With HSE, we obtain for a Si dangling bond (backed by three Si, a centre of the Pb family) with B in place of the Si near the interface of SiO2 on Si0.75Ge0.25(110) strained to Si (0.8 Å into the Si0.75Ge0.25 from interface 2) (remark: one site in one model; this method missed its lab check) a (0/-1) charge transition level above the VBM of Si0.75Ge0.25 of 0.90 eV.

Calculations on an oxygen divacancy in theta-Al2O3 (charge +1, spin 1/2, on the O site with 3 Al at a mean 1.83 Å and the O site with 3 Al at a mean 1.79 Å, about C1 symmetry, nucleus: O with 4 Al at 1.84 to 1.99 Å, 4.19 Å from the atom with the most spin) with r²SCAN on HSE06 geometries (remark: this charge is never the stable one) yield a ¹⁷O quadrupole coupling constant of -1.80 MHz and a Voronoi spin population of the atom of 0.030 electrons.

With DD-PBE0 on HSE06 geometries, we obtain for interstitial H adjacent to substitutional Be in cubic diamond (C) (charge 0, spin 1/2, about Cs symmetry, nucleus: C with 3 C at 1.50 to 1.51 Å, 1 H at 1.65 Å and 1 Be at 1.80 Å, with the most spin) (remark: probably depends on the cell's size) a ¹³C isotropic hyperfine parameter a_iso of 51.0 MHz, an anisotropic ¹³C HFC A_aniso (A∥ = A_iso + 2A_aniso) of 31.7 MHz and a Voronoi spin population of the atom of 0.243 electrons.

Calculations on an individual tungsten adatom on a two-monolayer pseudomorphic silver film on Mo(110) with r²SCAN+rVV10 (remark: this method missed its lab check on metal adatoms; the adatom is metastable, as it's lower once it enters or rearranges the surface; the added element's arrangement is assumed) yield an Eb of the adatom relative to the free atom (negative = bound) of -2.663 eV.

With r²SCAN+rVV10, we obtain for the reaction Ga(NMe3)* + 3 F* → Ga vacancy + GaF3(NMe3)(g) at a top Ga atom (originally bonded to 5 F) on GaF3(01-12) at its fivefold site (A = 2.01 nm² per surface cell) (remark: not checked against measurements) an E_des(etch product) of 4.83 eV.

Calculations on the reaction SiH3CH3* → CH3* + SiH3* on Ni/Si-terminated NiSi(111) precovered with 5.2 CH3 per nm² (lateral cell area: 1.16 nm²) with harmonic transition-state theory on r²SCAN+rVV10//rev-vdW-DF2 (remark: the same calculation in rev-vdW-DF2 missed its lab check on clean surfaces' barriers; the barrier may be too high, as the path starts above the reactants' lowest state; the layer rearranges into a higher form than its reference, and a lower one may exist) yield a log10(kf/s⁻¹) at 200 °C of -6.4, a log10(kf/s⁻¹) at 300 °C of -3.6, a log10(kf/s⁻¹) at 400 °C of -1.7, a log10 kb (s⁻¹ per site, unit coverages) at 300 °C of 0.3 and a log10 of the reactive uptake coefficient at 300 °C, excluding site blocking by the layer of -16.2.

With harmonic transition-state theory on r²SCAN+rVV10//rev-vdW-DF2, we obtain for the reaction Ti(N(CH3)2)3Cp(NH)* → Ti(HN(CH3)2)(N(CH3)2)2CpN* on N/Ti-terminated TiN(100) (remark: the same calculation in rev-vdW-DF2 missed its lab check on barriers; only an estimate, as no saddle converged; further bonds break past the saddle) a log10(kf/s⁻¹) at 200 °C of 2.7, a log10(kf/s⁻¹) at 300 °C of 4.7, a log10(kf/s⁻¹) at 400 °C of 6.1 and a log10(k_rev/s⁻¹) at 300 °C of 4.3.

With DD-PBE0 on HSE06 geometries, we obtain for P substituting for Si adjacent to Al substituting for Si in sinoite (Si2N2O) (charge -1, spin 1/2, about C1 symmetry, nucleus: O with 1 P at 1.61 Å and 1 Al at 1.78 Å, 1.61 Å from the atom with the most spin) (remark: this charge is never the stable one) a Fermi contact hyperfine coupling a_iso of ¹⁷O of -86.9 MHz, a ¹⁷O anisotropic HFCC A_aniso (A∥ = A_iso + 2A_aniso) of -32.8 MHz, a ¹⁷O quadrupole coupling constant of -4.91 MHz and a Voronoi spin population of the atom of 0.187 electrons.

With HSE06-D3(BJ)//r²SCAN+rVV10 with a CCSD(T) cluster correction, we obtain for the reaction N-Si(SiCl3)Cl2* + NH2 → N-Si(SiCl3)Cl(NH2)* + Cl (ligand's substitution by a radical; following N-H* + Si2Cl6 → N-Si(SiCl3)Cl2* + HCl; the grafted Si is bonded to one NH of the surface; SiCl3 = trichlorosilyl) on β-Si3N4(0001) with 6.0 NH2 and 6.0 NH per nm² (1.50 nm² cell) (remark: not checked against measurements; a barrierless path may exist) an activation barrier from the start of the path of 0.53 eV and an ETS relative to the separated reactants of 0.32 eV.

With RPBE//rev-vdW-DF2, we obtain for MoBr4 adsorbed on Si-terminated Mo5Si3(110) (remark: the same calculation in rev-vdW-DF2 missed its lab check on binding energies; some starts fell apart, so it may be short-lived) a harmonic-oscillator adsorption free energy at 10 Pa, 200 °C of 0.02 eV, a harmonic-oscillator adsorption free energy at 10 Pa, 300 °C of 0.30 eV and a harmonic-oscillator adsorption free energy at 10 Pa, 400 °C of 0.59 eV.

With HISS, we obtain for O-site N with added H close to the a-HfO2/a-InGaZn4O7 interface (distance from interface 1 into the amorphous InGaZn4O7: 0.5 Å) (remark: one site in one model; shallow levels aren't counted; the passivant doesn't stay bonded at the defect; a nearby site is lower; a lower state of another sort isn't counted; includes a wider rearrangement of the stack; a more oxidized form may be more stable; its depth differs with its charge) a stable charge state at the a-InGaZn4O7 VBM of 6 e.

Calculations on the cleavage by aqueous H3PO4 of the Si–N bond of SiF2-NH in cyclic SiF2NH(SiH2NH)3, a cluster model for silicon nitride (associative pathway, 3 additional explicit waters, etchant concentration 1 mol/L) with r²SCAN-D4/SMD//B3LYP-D4 (remark: this method missed its lab check; the change with temperature is unreliable; ωB97M-V's Si-N barriers are far below those from measured etch rates) yield a log10 k (Eyring, per bond, k in s⁻¹, 80 °C, 1 M etchant) of 4.4 and a log10 k (Eyring, per bond, k in s⁻¹, 160 °C, 1 M etchant) of 4.0.